Q: What does PBEsol give for ScInAl2N4 (I-4) (remark: without LO-TO splitting)?
A: The highest zone-center phonon frequency is 673 cm-1.

Task: estimate the r2SCAN result for ordered BeZn1.5Cd0.5SeTe2 (C2) (remark: without LO-TO splitting).
Answer: highest zone-center phonon frequency 458 cm-1

Q: What does PET-OMat-S (machine-learned potential) give for CuGeP2 (I-42d) (+2% biaxial strain in the (001) plane, other dimensions held) (remark: without LO-TO splitting)?
A: The highest zone-center phonon frequency is 325 cm-1.

Task: estimate the PBEsol result for cubic magnesium peroxide (-4.5% biaxial strain parallel to (001), zero out-of-plane strain) (remark: without LO-TO splitting).
Answer: highest zone-center phonon frequency 954 cm-1

Q: What does r2SCAN give for ordered Ba0.8Sr0.2O (I4/m) ([110], [001] shear strain component = +2.25%) (remark: without LO-TO splitting)?
A: The highest zone-center phonon frequency is 309 cm-1.

Task: estimate the PBEsol result for Ca3Zr2TiN6 (C2/m) (remark: without LO-TO splitting).
Answer: highest zone-center phonon frequency 627 cm-1

Q: What does PBEsol give for LaSc2AlN4 (Pmmm) (remark: without LO-TO splitting)?
A: The highest zone-center phonon frequency is 628 cm-1.

Q: What does PET-MAD-S 1.6 (machine-learned potential) give for BaNiBr6 (R-3m) (remark: without LO-TO splitting)?
A: The highest zone-center phonon frequency is 265 cm-1.

Q: What does PBEsol give for NbRh2 (Cmcm) (lattice fixed to that of WRh2) (remark: without LO-TO splitting)?
A: The highest zone-center phonon frequency is 239 cm-1.

Task: estimate the r2SCAN result for ordered In0.25Al0.75P0.5Sb0.5 (P3m1) (remark: without LO-TO splitting).
Answer: highest zone-center phonon frequency 429 cm-1

Q: What does MACE-MPA-0 (machine-learned potential) give for Hg2Pd3 (C2/m) (lattice fixed to that of Hg2Ag3) (remark: without LO-TO splitting)?
A: The highest zone-center phonon frequency is 106 cm-1.

Q: What does PET-OMAD-S (machine-learned potential) give for AlB2As2Sb (Imm2) (remark: without LO-TO splitting)?
A: The highest zone-center phonon frequency is 641 cm-1.

Q: What does PET-OMAD-S (machine-learned potential) give for ordered PbGe0.5Si3.5 (R3m) (remark: without LO-TO splitting)?
A: The highest zone-center phonon frequency is 458 cm-1.

Task: estimate the PET-OMAD-S (machine-learned potential) result for Ti2NbAl3 (P-3m1) (remark: without LO-TO splitting).
Answer: highest zone-center phonon frequency 344 cm-1

Task: estimate the MACE-MPA-0+D3(BJ) (machine-learned potential) result for Rb2InSbI6 (R3) (pressure: 1 GPa) (remark: doubtful; without LO-TO splitting).
Answer: highest zone-center phonon frequency 124 cm-1

Task: estimate the PET-OMat-S (machine-learned potential) result for AuPd2Sn (I-4m2) (remark: without LO-TO splitting).
Answer: highest zone-center phonon frequency 152 cm-1

Q: What does PET-OMat-S (machine-learned potential) give for SrTi2Pt2 (I4/mmm) (remark: without LO-TO splitting)?
A: The highest zone-center phonon frequency is 274 cm-1.

Q: What does HSE06 give for Na2InGaTe4 (I-42m) (remark: without LO-TO splitting)?
A: The highest zone-center phonon frequency is 219 cm-1.

Q: What does HSE06 give for TiTaMo2 (Pmmm) (remark: without LO-TO splitting)?
A: The highest zone-center phonon frequency is 291 cm-1.

Task: estimate the HSE06+D3 result for SeTe2 (P1) (remark: doubtful: the cells may differ in a second way, such as a distortion that only some of them made, so their differences needn't come from the stated change; without LO-TO splitting).
Answer: highest zone-center phonon frequency 197 cm-1

Q: What does HSE06 give for NbNi4 (I4/m) (remark: without LO-TO splitting)?
A: The highest zone-center phonon frequency is 241 cm-1.

Task: estimate the GFN1-xTB (tight binding) result for ordered InAs0.8Sb0.2 (R3m) (pressure: 1 GPa) (remark: without LO-TO splitting).
Answer: highest zone-center phonon frequency 240 cm-1

Task: estimate the PBEsol result for ZrPd2Zn (I4/mmm) (remark: without LO-TO splitting).
Answer: highest zone-center phonon frequency 217 cm-1

Task: estimate the PBE0 result for ordered Mg0.25Hg0.25Zn0.5Te (P3m1) (-3% biaxial strain parallel to (0001), zero out-of-plane strain) (remark: without LO-TO splitting).
Answer: highest zone-center phonon frequency 298 cm-1